Calculated properties

We ran r2SCAN molecular dynamics on the recoil ejection of Cl from the surface of Cl/Al(100) at a coverage of 0.8 atoms/nm² (outermost Cl atom with 2 Cl-Al bonds to the surface, 3.972 eV recoil along the outward surface normal, 1.27 nm² cell, 0 K, single trajectory) (remark: the fragment may still share charge with the slab where its flight was stopped) and found that its restoring force F acting on the recoiling Cl atom at 12.98 fs is 1.54 eV/Å, its restoring force F acting on the recoiling Cl atom at 23.96 fs is 1.50 eV/Å, its restoring force F acting on the recoiling Cl atom at 39.03 fs is 1.17 eV/Å, its restoring force F acting on the recoiling Cl atom at 53.56 fs is 0.91 eV/Å, its restoring force F acting on the recoiling Cl atom at 73.72 fs is 0.59 eV/Å and its restoring force F acting on the recoiling Cl atom at 96.52 fs is 0.30 eV/Å. When the recoil ejection of Cl from the surface of Cl/Mo(110) at a coverage of 10.7 atoms/nm² (single recoil event of 3.488 eV, outermost Cl knocked outward at 0° to the surface normal, 1 Cl-Mo bond to the substrate, 0.84 nm² supercell at 0 K) is calculated with r2SCAN molecular dynamics, the restoring force F acting on the recoiling Cl atom at 13.78 fs is 1.59 eV/Å, the restoring force F acting on the recoiling Cl atom at 25.92 fs is 1.42 eV/Å, the restoring force F acting on the recoiling Cl atom at 43 fs is 1.02 eV/Å, the restoring force F acting on the recoiling Cl atom at 63.5 fs is 0.67 eV/Å, the restoring force F acting on the recoiling Cl atom at 83.49 fs is 0.46 eV/Å and the restoring force F acting on the recoiling Cl atom at 110.01 fs is 0.23 eV/Å. When the recoil ejection of Cl from the surface of initially bare Ge(100), with buckled dimers (p(2×2)), then modified (added HCl: 6.3 per nm²) (kick along the outward normal to the Cl atom, which has 1 Cl-Ge bond to the surface and is outermost, 1.28 nm² cell at 0 K, one trajectory after a recoil of 4.796 eV) is calculated with r2SCAN molecular dynamics, the restoring force F acting on the recoiling Cl atom at 10.31 fs is 2.40 eV/Å, the restoring force F acting on the recoiling Cl atom at 22.77 fs is 2.19 eV/Å, the restoring force F acting on the recoiling Cl atom at 38.17 fs is 1.65 eV/Å, the restoring force F acting on the recoiling Cl atom at 55.77 fs is 0.98 eV/Å, the restoring force F acting on the recoiling Cl atom at 77.77 fs is 0.61 eV/Å and the restoring force F acting on the recoiling Cl atom at 106.37 fs is 0.29 eV/Å.